Crystal & Theory & Interface energy [J/m²] \\
\hline
Au–SiGe(001) interface & r²SCAN & 0.437 \\